* beryllium cadmium oxide Be3CdO4 (#6): vdW-DF-cx calculated band gap 1.69 eV
* lead bismuth tantalum oxide Pb2BiTaO6 (#25): DFT-LDA calculated smallest direct gap 1.433 eV
* Sn2Ge3SiN8 (#6), +1% biaxial strain in the (001) plane: DFT (PBE) (remark: doubtful) hole mass (harmonic mean over directions) 1.797 m_e
* sodium titanium molybdenum oxide Na2TiMoO6 (#146), -1.5% biaxial strain in the (0001) plane: HSEsol calculated smallest direct gap 3.351 eV
* Hf3TaC4 (P4/mmm): DFT (PBEsol) elastic constant C33 605.7 GPa, elastic constant C44 191.1 GPa
* BaMgOS (#63): DFT (PBEsol) electron effective mass 0.49 electron masses
* KYTi2O6 (P4/mmm), at 3 GPa: RPBE calculated band gap 1.72 eV
* Sn4S7Se (#156), +2.4% biaxial strain in the (0001) plane: PET-MAD-S 1.6+D3(BJ) (machine-learned potential) energy relative to the unstrained cell 12.81 meV/atom, mean in-plane stress, positive in tension 3.548 GPa
* VBrCl (#8), -0.5% uniaxial strain along [100]: optB88-vdW largest spin moment on one atom 2.720 μB
* GeSi7 (R3m), -2.25% biaxial strain in the (0001) plane: SCAN calculated band gap 0.53 eV
* FeCoB2 (Pmn21), +3% biaxial strain in the (001) plane: r²SCAN+rVV10 density of states within about 0.2 eV of the Fermi level 0.438 states/eV per atom, spin polarisation near the Fermi level -49.57 %, largest spin moment on one atom 1.835 μB
* WSe3 (P4/nmm): SCAN (remark: doubtful) density of states within about 0.2 eV of the Fermi level 0.279 states/eV per atom
* magnesium zinc oxide MgZnO2 (#156), P3m1 order with 17% unlike pairs: DFT (PBEsol) calculated band gap 1.37 eV; vs expt.: Mg0.5Zn0.5O (alloy): band gap = 4.5 eV (film)
* In3PAs2 (Imm2): r²SCAN+rVV10 bulk modulus 64 GPa
* FeRu intermetallic (#123): DFT (PBEsol) (remark: doubtful) lowest optical phonon at the zone centre (negative if imaginary) 162.5 cm⁻¹
* La2O2Se (P-3m1): DFT (PBEsol) calculated smallest direct gap 2.419 eV
* indium gallium aluminum nitride InGaAl2N4 (#187), at 4 GPa: PBE+D3(BJ)-ATM hole mass (harmonic mean over directions) 0.602 m_e
* Cu3SbTe4 (R3m), at 1.5 GPa: PET-MAD-S 1.6 (machine-learned potential) volume 27.3 Å³ per atom
* Zn3S2Se (#156), -1.2% biaxial strain in the (11-20) plane: DFT (PBE) electron effective mass 0.14 electron masses
* Al3NPAs (#44): PET-OMAD-S (machine-learned potential) lowest optical phonon at the zone centre (negative if imaginary) 98.73 cm⁻¹
* RuSe2 (ruthenium diselenide) (#58): GW (G0W0@PBE) calculated smallest direct gap 1.081 eV
* Cu (Fm-3m): DFT (PBE) (remark: doubtful) longitudinal speed of sound in a polycrystal 4.893 km/s, transverse speed of sound in a polycrystal 2.428 km/s, elastic Debye temperature 355.1 K; vs expt.: longitudinal speed of sound = 4.76 km/s (293 K, ultrasonic), transverse speed of sound = 2.27 km/s (298 K), Debye temperature = 343 K (calorimetric, low temperature)
* scandium indium nitride Sc2InN3 (#164): DFT-LDA volume 11.4 Å³ per atom
* indium scandium oxide InSc3O6 (#8), +3.6% biaxial strain in the (010) plane, other dimensions held: DFT (PBE) hole mass (harmonic mean over directions) 3.612 m_e, energy relative to the unstrained cell 31.10 meV/atom, mean in-plane stress, positive in tension 10.59 GPa